DFT results

formula	space group	system	theory	remark	result
Sr2HfMnO6	#123	+3% strain applied along the [100] axis	DFT (PBE)	not the ground state; doubtful	density of states within about 0.2 eV of the Fermi level 0.183 states/eV per atom; spin polarisation near the Fermi level 81.27 %
Fe3Co3Mg2C2	#99	+0.5% strain applied along the [110] axis	DFT (PBEsol)	-	density of states within about 0.2 eV of the Fermi level 0.725 states/eV per atom; spin polarisation near the Fermi level -68.55 %; largest spin moment on one atom 1.426 μB; energy relative to the unstrained cell 0.241 meV/atom; uniaxial stress, positive in tension 1.362 GPa